Simulation summary

r2SCAN meta-GGA gives the (100) surface of Cd2ZnTe3 (space group C2) (6.7 Å film) a calculated bandgap of 1.99 eV. r2SCAN+SOC predicts that the (001) surface of Au3CuIn (space group Pmmn) (15.6 Å film) has a density of states within about 0.2 eV of the Fermi energy of 0.418 states/eV per atom. r2SCAN meta-GGA gives a (001) slab of tetragonal PtRh₂ (space group I4/mmm) (11.5 Å thick film) a surface energy γ of 2.85 J/m2. r2SCAN meta-GGA gives rhombohedral F₆RhZn (space group R3̄) a calculated bandgap of 0.36 eV. r2SCAN meta-GGA gives a neutral Li vacancy (site 3 of 3) in Li3LuBr6 (space group C2) (30-atom cell) an average displacement of first-nearest-neighbor atoms away from the defect site of 0.073 Å and a largest host-atom relaxation distance of 0.112 Å. HISS predicts that substitutional phosphorus on the selenium site in monoclinic CS₂SeY₄ (space group P2/m) (16.7% P-doped) has a density of states within about 0.4 eV of the Fermi energy of 0.228 states/eV per atom. r2SCAN meta-GGA gives substitutional tin on the aluminum site (site 3 of 6) in trigonal Al₆Cu₃Ru (space group P3m1) (1 of 24 replaced) a substitution energy E_sub of 0.88 eV. DFT (PBEsol) gives a (001) slab of triclinic Mo₆Nb₂Ti (space group P1̄) (15.1 Å thick film) a surface energy γ of 3.14 J/m2.